[PET-OMAD-S (machine-learned potential)] ordered Ga₀.₅Al₀.₅N [P3m1], under 9 GPa: mean lattice thermal conductivity at 300 K = 191.8 W/(m K), lattice thermal conductivity across the c axis at 300 K = 221.1 W/(m K), lattice thermal conductivity along the c axis at 300 K = 133.3 W/(m K), mean lattice thermal conductivity at 300 K with a single isotope of each element = 212.0 W/(m K)
[PBEsol] Ti₂WC₂ [R3m]: volume = 11 Å³ per atom
[r2SCAN] In₂AlGaP₃As [Cm]: volume = 24 Å³ per atom
[OFR2] CrC2 [P6/mmm], on the lattice of CrB2: density of states within about 0.2 eV of the Fermi level = 0.442 states/eV per atom, mean Fermi velocity = 4.943 10⁵ m/s, spin polarisation near the Fermi level = 20.16 %, largest spin moment on one atom = 2.596 μB
[PET-OMAD-S (machine-learned potential)] SrAl₂P₂ [P6₃/mmc]: shear modulus (Hill average) = 45.03 GPa, Young's modulus (Hill average) = 109.7 GPa, elastic constant C11 = 128.0 GPa, elastic constant C12 = 37.73 GPa, elastic constant C13 = 32.91 GPa, elastic constant C33 = 120.2 GPa
[MACE-MPA-0 (machine-learned potential)] Ba₂ScAlO₅ [Imma] (remark: without LO-TO splitting): top optical phonon = 804 cm⁻¹
[PBEsol] HfTa₂Mo₃C₆ [P4/mmm]: elastic constant C33 = 729.7 GPa, elastic constant C44 = 165.2 GPa, Poisson's ratio (Hill average) = 0.243, longitudinal speed of sound in a polycrystal = 7.219 km/s, transverse speed of sound in a polycrystal = 4.205 km/s, elastic Debye temperature = 629.8 K
[r2SCAN+D3(BJ)-ATM+SOC] ordered TiGe₀.₅Si₁.₅ [P4/nmm]: volume = 14 Å³ per atom